Calculated properties

r2SCAN+rVV10 with HSE06 band edges gives cubic perovskite KMgH3 (110)/cubic Ge (110) a VBM of KMgH3 relative to Ge of -3.39 eV and a CBM of KMgH3 relative to Ge of -0.442 eV. r2SCAN+rVV10 with HSE06 band edges gives cubic Cs2TeBr6 (111)/cubic AlP (111)A a VBM of Cs2TeBr6 relative to AlP of -1.81 eV and a CBM of Cs2TeBr6 relative to AlP of -1.64 eV. r2SCAN+rVV10 with HSE06 band edges gives cubic ZnS (110)/β-TeO3 (01-12) a VBM of ZnS relative to TeO3 of 2.10 eV and a CBM of ZnS relative to TeO3 of 2.35 eV. r2SCAN+rVV10 with HSE06 band edges predicts that P42/m PdS(101) on Fd-3m Si(110), fit 2 has a VBM of PdS relative to Si of -0.451 eV and a CBM of PdS relative to Si of -0.685 eV. r2SCAN+rVV10 with HSE06 band edges predicts that orthorhombic CsCuO (010)/hexagonal WSe2 (0001), lattice match 2 has a VBM of CsCuO relative to WSe2 of 0.748 eV and a CBM of CsCuO relative to WSe2 of 1.52 eV. r2SCAN+rVV10 with HSE06 band edges predicts that cuprite Cu2O (110)/half-Heusler DyNiSb (110) (remark: 4f levels left out) has a VBM of Cu2O relative to DyNiSb of -1.18 eV and a CBM of Cu2O relative to DyNiSb of 0.340 eV. r2SCAN+rVV10 with HSE06 band edges predicts that tetragonal Ba2HfS4 (001)/cubic Ge (111) has a VBM of Ba2HfS4 relative to Ge of -2.22 eV and a CBM of Ba2HfS4 relative to Ge of -1.26 eV. r2SCAN+rVV10 with HSE06 band edges predicts that monoclinic HfSe3 (10-1)/cubic InP (110) has a VBM of HfSe3 relative to InP of 1.42 eV and a CBM of HfSe3 relative to InP of 0.868 eV. r2SCAN+rVV10 with HSE06 band edges gives cubic MgS (100)/orthorhombic Rb2PtS2 (001) a VBM of MgS relative to Rb2PtS2 of -3.07 eV and a CBM of MgS relative to Rb2PtS2 of -1.64 eV. r2SCAN+rVV10 with HSE06 band edges gives tetragonal Ga2AsP (100) [zincblende (110)]/cubic PbS (100) a VBM of Ga2AsP relative to PbS of 0.0851 eV and a CBM of Ga2AsP relative to PbS of 1.40 eV. r2SCAN+rVV10 with HSE06 band edges gives tetragonal Bi2O2Se (103)/tetragonal Ga2AsP (100) [zincblende (110)] a VBM of Bi2O2Se relative to Ga2AsP of -0.801 eV and a CBM of Bi2O2Se relative to Ga2AsP of -1.61 eV. r2SCAN+rVV10 with HSE06 band edges gives Fm-3m CdF2(111) on C2/m Gd3BiO3(001) (remark: 4f levels left out) a VBM of CdF2 relative to Gd3BiO3 of -5.23 eV and a CBM of CdF2 relative to Gd3BiO3 of -0.629 eV. r2SCAN+rVV10 with HSE06 band edges gives Pnma BiF3(010) on Pm-3m Na3OCl(100) a VBM of BiF3 relative to Na3OCl of -2.70 eV. r2SCAN+rVV10 with HSE06 band edges predicts that orthorhombic GeS (100)/tetragonal CuInSe2 (110) has a VBM of GeS relative to CuInSe2 of -0.0630 eV and a CBM of GeS relative to CuInSe2 of 0.884 eV. r2SCAN+rVV10 with HSE06 band edges gives cubic MgTe2 (110)/cuprite Cu2O (110) a VBM of MgTe2 relative to Cu2O of 0.107 eV and a CBM of MgTe2 relative to Cu2O of -0.103 eV. r2SCAN+rVV10 with HSE06 band edges predicts that tetragonal BaSrTi2O6 (100) [perovskite (110)]/rhombohedral CdCN2 (11-20) has a VBM of BaSrTi2O6 relative to CdCN2 of -1.13 eV and a CBM of BaSrTi2O6 relative to CdCN2 of -1.42 eV.